Calculated properties

| Crystal | Symmetry | System | Method | Remark | Result |
|---|---|---|---|---|---|
| intermetallic AuAg14Zn | Amm2 | neutral interstitial H atom, 32-atom simulation cell | PBEsol | - | mean density of states in a window of roughly ±0.4 eV centred on E_F 0.252 states/eV per atom |
| strontium titanium oxide (Sr2Ti3O8) | C2/m | Ta replacing Ti (site 2 of 2), substitution level 1/6 | r2SCAN+D3(BJ)-ATM | - | net spin magnetization integrated over the cell 1 μB; largest on-site spin moment 0.445 μB |
| intermetallic Be2Hf (11-20) surface | P6/mmm | 5.6 Å slab | PBEsol | - | mean density of states in a window of roughly ±0.2 eV centred on E_F 0.902 states/eV per atom |
| barium strontium cobalt oxide (BaSrCo4O6) | C2/m | - | HISS | doubtful: the cell and its end members may not have kept one structure | SrCo2O3–BaCo2O3 mixing energy (Cmmm endmembers as reference) 3.466 meV atom⁻¹ |
| intermetallic Nb3Mn2Co7 | C2/m | Pt replacing Co (6-fold site), substitution level 1/21 | r2SCAN | - | mean density of states in a window of roughly ±0.4 eV centred on E_F 0.997 states/eV per atom; spin polarisation of the electronic states near the Fermi level -19.21 %; net spin magnetization integrated over the cell 43.98 μB; largest on-site spin moment 3.128 μB |
| lanthanum indium scandium oxide (La3In3Sc2O12) | R3 | - | revTPSS | doubtful: it includes the strain energy of another functional's geometry | In3ScO6–La3ScO6 mixing energy (R-3 endmembers as reference) 44.40 meV atom⁻¹ |
| scandium bismuth selenide (ScBiSe) | P4/nmm | - | HSE12s | - | calculated energy band gap 0.00 eV |
| Ir3Ga2Al | P4/mmm | - | r2SCAN+SOC | doubtful: the average over energy may be far from the value at the Fermi level itself, and can even change the other way | mean density of states in a window of roughly ±0.4 eV centred on E_F 0.392 states/eV per atom |
| intermetallic MgSc4Ag | P4/mmm | - | PET-OMat-S (machine-learned potential) | - | bulk elastic modulus 54 GPa |
| palladium arsenide (Pd3As) | P1 | Si replacing As, substitution level 1/8 | r2SCAN | - | unit-cell parameter a 4.833 Å; cell parameter along the b axis 7.501 Å; c lattice constant 7.480 Å; mean dopant–neighbour distance over the 9 closest atoms 2.489 Å; relative variation of the volume per atom -0.782 % |
| intermetallic V4Ru4Ir5 (101) surface | I4/m | 10.5 Å slab | HSE12s | - | mean density of states in a window of roughly ±0.2 eV centred on E_F 0.655 states/eV per atom |
| intermetallic ZrHg | P4/mmm | Hf replacing Zr, substitution level 1/16 | r2SCAN | - | mean density of states in a window of roughly ±0.4 eV centred on E_F 0.900 states/eV per atom |
| intermetallic CoNiCuAl2 | P3m1 | - | EAM (force field) | - | volume 14.9 Å³ per atom |
| Y2TeSe | P6_3/mmc | - | PBEsol | - | unit-cell parameter a 4.079 Å; c lattice constant 14.12 Å; volumetric mass density 6.277 g/cc; average nearest-neighbor distance ⟨d_NN⟩ 2.878 Å; shortest interatomic distance d_min 2.808 Å |
| intermetallic Sc3Pd7 (100) surface | C2/m | 21.1 Å slab | r2SCAN+SOC | doubtful: it includes the strain energy of another functional's geometry | γ_surf 1.52 J m-2 |
| intermetallic ScPt2Ag | I4/mmm | - | OFR2 | - | mean density of states in a window of roughly ±0.4 eV centred on E_F 0.351 states/eV per atom |
| NbCoNiAl | F-43m | - | PBEsol | - | magnetic moment 0.20 Bohr magnetons per atom |
| gadolinium manganese silicide (GdMn2Si2) | I4/mmm | (100) slab, 7.7 Å slab | PET-OMat-S (machine-learned potential) | - | γ_surf 1.98 J m-2 |
| copper mercury indium sulfide (Cu2HgIn2S5) | Cm | (010) slab, 7.9 Å slab | HISS | - | calculated energy band gap 1.90 eV |
| reidite (ZrSiO4) | I41/a | Li substituting for Zr, 1 in 8 | r2SCAN | - | substitution energy E_sub 12.46 eV |
| WVGeSi3 | Amm2 | - | vdW-DF2 | - | mean density of states in a window of roughly ±0.4 eV centred on E_F 0.335 states/eV per atom |
| HfZr2Ag | P4/mmm | - | HSE12s | - | mean density of states in a window of roughly ±0.2 eV centred on E_F 0.673 states/eV per atom |
| ZrAlMoN3 | I4mm | (110) surface, 8.6 Å film | LDA | doubtful | mean density of states in a window of roughly ±0.2 eV centred on E_F 0.335 states/eV per atom |
| barium palladium silver antimonide (Ba2Pd3AgSb4) | P-4m2 | neutral Ba interstitial, vs. pure elements, 30 atoms/cell | r2SCAN | - | formation energy E_f 3.21 eV |
| zirconium oxide (Zr2O) | P-3m1 | (11-20) slab, 4.9 Å slab | MS-PBEl | - | work function φ 2.95 eV |
| intermetallic Pd2InGa (110) surface | P4/mmm | 6.5 Å slab | HSE06 | doubtful: it includes the strain energy of another functional's geometry | γ_surf 0.99 J m-2 |
| Sn2PtSe6 | P-31m | P substituting for Se, 1 in 18 | HSE06 | - | calculated energy separation between the highest filled and lowest empty states 0.608 eV; net spin magnetization integrated over the cell 1 μB; largest on-site spin moment 0.354 μB |
| barium palladium oxide (Ba2PdO3) | Immm | (001) slab, 6.6 Å slab | PBEsol | - | γ_surf 0.48 J m-2 |
| intermetallic In4Au3SnBi | P3m1 | Ge replacing In (site 4 of 4), substitution level 1/16 | r2SCAN | - | substitution energy E_sub 0.79 eV |
| indium rhodium bromide (InRhBr6) | C2 | - | optB86b-vdW | - | electron effective mass m* 2.16 m_0 |
| zirconium niobium aluminum carbide (ZrNbAlC) | P-6m2 | - | SevenNet-l3i5 (machine-learned potential) | - | lowest optical-branch frequency at the BZ center (negative for an imaginary mode) 61.96 1/cm |
| intermetallic Pt9CuZn2 | P4/mmm | neutral Cu-on-Pt antisite defect (site 1 of 4), 48-atom simulation cell | mTASK | - | mean density of states in a window of roughly ±0.4 eV centred on E_F 0.696 states/eV per atom |